| crystal | symmetry | theory | result |
|---|---|---|---|
| HgMg2ZnSeTe3 | Amm2 | HSE06 hybrid DFT | mean separation ⟨d⟩ between magnesium and its 4 closest neighbors 2.738 Å |
| triclinic Mg3CdHg2Se2Te4 | #1 | HSE06 hybrid DFT | mean separation ⟨d⟩ between magnesium and its 4 closest neighbors 2.717 Å |
| Ca4MgCdPd4 | C2/m | r2SCAN meta-GGA | mean separation ⟨d⟩ between magnesium and its 4 closest neighbors 2.666 Å; mean separation ⟨d⟩ between cadmium and its 4 closest neighbors 2.744 Å |